DFT results

When Tl₂Mg(CO₃)₂ [No. 166] is calculated with r2SCAN meta-GGA, the net magnetization is 0.00 μ_B/atom.

When MoMnPt2 [P4/mmm] is calculated with r2SCAN meta-GGA, the net magnetization is 0.00 μ_B/atom.

We ran r2SCANh on Ge₂BiP₃ [No. 62] and found that its net magnetization is 0.00 μ_B/atom.

We ran r2SCAN meta-GGA on Be₅B [No. 194] and found that its net magnetization is 0.00 μ_B/atom.

We ran r2SCAN meta-GGA on BiBO₃ [No. 9] and found that its net magnetization is 0.00 μ_B/atom.

We ran r2SCAN meta-GGA on CaYCuAs₂ [No. 160] and found that its net magnetization is 0.00 μ_B/atom.

We ran r2SCAN meta-GGA on Li₂RhP₂ [No. 36] and found that its net magnetization is 0.00 μ_B/atom.

When La₂ON [No. 123] is calculated with r2SCAN+rVV10, the net magnetization is 0.00 μ_B/atom.

We ran r2SCAN meta-GGA on Li2ZnGe [F-43m] and found that its net magnetization is 0.00 μ_B/atom.

When PbICl [No. 129] is calculated with r2SCAN+rVV10, the net magnetization is 0.00 μ_B/atom.

When Na₂CO₃ [No. 15] is calculated with r2SCAN meta-GGA, the net magnetization is 0.00 μ_B/atom.

We ran optB86b-vdW on AgBiSCl₂ [No. 63] and found that its net magnetization is 0.00 μ_B/atom.

We ran r2SCAN meta-GGA on Sc₂WO₆ [No. 19] and found that its net magnetization is 0.00 μ_B/atom.

We ran r2SCAN meta-GGA on Mg₂C [No. 225] and found that its net magnetization is 0.00 μ_B/atom.

We ran r2SCAN meta-GGA on PtIn₁₀ [No. 123] and found that its net magnetization is 0.00 μ_B/atom.

We ran r2SCAN+rVV10 on BiTh₂N₂ [No. 139] and found that its net magnetization is 0.00 μ_B/atom.

We ran DFT (PBE) on TiRu₂Be [No. 225] and found that its net magnetization is 0.00 μ_B/atom.

When ZnGa2O4 [Pbam] is calculated with r2SCAN meta-GGA, the net magnetization is 0.00 μ_B/atom.

When NaTl₂Sn [No. 139] is calculated with r2SCAN meta-GGA, the net magnetization is 0.00 μ_B/atom.

We ran r2SCAN meta-GGA on LiMgGa₂ [No. 139] and found that its net magnetization is 0.00 μ_B/atom.

We ran r2SCAN+rVV10 on MgTe [No. 194] and found that its net magnetization is 0.00 μ_B/atom.

We ran r2SCAN meta-GGA on Ca₃Lu(BO₃)₃ [No. 40] and found that its net magnetization is 0.00 μ_B/atom.

We ran r2SCAN+rVV10 on Na₂P₂O₃S₃ [No. 1] and found that its net magnetization is 0.00 μ_B/atom.

We ran HSE06 hybrid DFT on cubic PbTiO₃ and found that its net magnetization is 0.00 μ_B/atom.